Within optB88-vdW, the (110) Co3Pt4Cu surface in No. 123 (5.7 Å thick film) is found to have a magnetic moment per atom of 1.0 Bohr magnetons per atom. Within DFT (PBEsol), O-site S (site 1 of 3) in Mg2ZnO3 in No. 40 (1 of 12 replaced) is found to have a calculated largest spacing between adjacent energy levels near the Fermi level of 1.776 eV and a calculated highest occupied to lowest unoccupied eigenvalue gap of 1.776 eV. Within r2SCAN meta-GGA, a neutral Y vacancy (site 2 of 2) in Y3Ni7Ge4 in C2/m (28-atom cell, from the pure elements) is found to have a formation enthalpy of 4.0 eV. Ti2N2O in No. 36 was studied in HSE06 hybrid DFT (remark: doubtful), where its directionally averaged hole effective mass (harmonic mean) equals 1.853 mₑ. HfTiNb2Ge2 in I4mm was studied in HSE06 hybrid DFT, where its calculated E_gap equals 0.0 eV. Within DFT (PBEsol), the (110) CuAl5 surface in No. 47 (9.0 Å thick film) is found to have a surface energy of 1.0 J/m2. Within HSE06 hybrid DFT, Ag-site Cd (site 2 of 5) in Pd4Ag5Sn3 in No. 156 (1 of 20 replaced) (remark: doubtful) is found to have a substitution energy of -0.1 eV. Within N12, the (100) SrAuZnSi2 surface in No. 119 (8.5 Å thick film) is found to have a work function of 3.3 eV. Within r2SCAN+SOC, a neutral B interstitial in TaWSi4 in C2/m (36-atom cell, from the pure elements) (remark: doubtful: it includes the strain energy of another functional's geometry) is found to have a formation enthalpy of 0.7 eV. Pd-site Au in CaPdPtGe2 in No. 119 (1 of 5 replaced) was studied in DFT (PBEsol), where its average DOS within approximately ±0.4 eV of the Fermi level equals 0.423 states/eV per atom. MoVS3Te in P3m1 was studied in r2SCAN+rVV10, where its average DOS within approximately ±0.4 eV of the Fermi level equals 0.239 states/eV per atom, its spin polarisation near the Fermi level equals -10.60 % and its max. atomic spin moment ms equals 1.173 Bohr magnetons. A neutral Se vacancy (next to 1 Al, 1 In and 1 Zn) in Zn3InAlSe6 in R3 (33-atom cell) was studied in HSE06 hybrid DFT, where its calculated largest spacing between adjacent energy levels near the Fermi level equals 2.205 eV and its calculated highest occupied to lowest unoccupied eigenvalue gap equals 2.205 eV. Within PBEsol+DMFT, Al-site Fe in FeSi-type PdAl (1 of 16 replaced) is found to have a largest persistent d-electron local moment in the paramagnet of 2.822 Bohr magnetons and a maximum instantaneous local moment of a d shell of 2.945 Bohr magnetons. the (110) Nb4W3Mo4 surface in No. 12 (4.4 Å thick film) was studied in PET-OMAD-S (machine-learned potential), where its surface energy equals 2.9 J/m2. the (010) SrRu2Ge2 surface in No. 70 (7.8 Å thick film) was studied in r2SCAN meta-GGA, where its surface energy equals 1.7 J/m2. Within DSH, Zn-site Mg (site 2 of 2) in Zn3Sn2O7 in No. 36 (1 of 12 replaced) is found to have a calculated largest spacing between adjacent energy levels near the Fermi level of 4.176 eV and a calculated highest occupied to lowest unoccupied eigenvalue gap of 4.176 eV. Within MS-B86bl, Ti2NbSn in No. 63 (remark: doubtful: it includes the strain energy of another functional's geometry) is found to have an E_f of -0.4 eV/atom. A neutral Te vacancy (site 6 of 6) in Mg2Zn5STe6 in R3m (42-atom cell, from the pure elements) was studied in SevenNet-0+D3(BJ) (machine-learned potential), where its formation enthalpy equals 2.9 eV. MoRu2Co in No. 187 was studied in r2SCAN+rVV10, where its E_f equals 0.2 eV/atom. Within PET-OMAD-S (machine-learned potential), the (100) Ta3V2C5 surface in No. 12 (17.7 Å thick film) is found to have a surface energy of 3.5 J/m2. Within DFT (PBEsol), a neutral Pt-on-Hf antisite in B33 HfPt in Cmcm (24-atom cell, Hf-rich) is found to have a formation enthalpy of 4.0 eV. the (100) Co2Pd2Ni5 surface in No. 12 (20.5 Å thick film) was studied in HSE06 hybrid DFT (remark: doubtful: it includes the strain energy of another functional's geometry), where its surface energy equals 1.5 J/m2. Within r2SCAN meta-GGA, Al-site In in Zn3Al in No. 139 (1 of 8 replaced) is found to have a lattice parameter a of 3.929 angstrom, a lattice constant c of 7.857 angstrom, a mean dopant-site bond length (CN = 12) of 2.853 angstrom and a ΔV_atom/V_atom of 1.883 %. Within MS0, TaNi5 in No. 2 is found to have an average DOS within approximately ±0.4 eV of the Fermi level of 0.911 states/eV per atom. the (110) Sc2IrAg surface in No. 225 (6.9 Å thick film) was studied in DFT (PBEsol), where its calculated E_gap equals 0.0 eV. Within r2SCAN meta-GGA, Ti-site Ta (site 3 of 5) in Ti5Pd2NiSi8 in No. 6 (Ta doping level: 20%) is found to have an average DOS within approximately ±0.4 eV of the Fermi level of 0.445 states/eV per atom. Within v2-sregTM, Ca2Cu3 in No. 164 is found to have an average DOS within approximately ±0.2 eV of the Fermi level of 0.530 states/eV per atom. Within PET-OMAD-S (machine-learned potential), YMoN3 in No. 63 is found to have a GH of 75.44 GPa, an E_VRH of 194.3 GPa and a Hill-averaged Poisson ratio of 0.288. GaAl3As2PBi in No. 8 was studied in PET-OMAD-S (machine-learned potential), where its bulk modulus K equals 60 GPa. Within r2SCAN+rVV10, Ag-site Cd in chalcopyrite AgAlSe2 (1 of 10 replaced) is found to have a substitution energy of 0.8 eV. the (010) KCNSe surface in No. 14 (11.2 Å thick film) was studied in r2SCAN meta-GGA (remark: doubtful: the cell isn't fully relaxed), where its surface energy equals 0.1 J/m2. A neutral Nb vacancy (14-fold site) in Nb3Mo2 in I4/mmm (25-atom cell, Mo-rich) was studied in PET-OMAD-S (machine-learned potential), where its formation enthalpy equals 3.6 eV.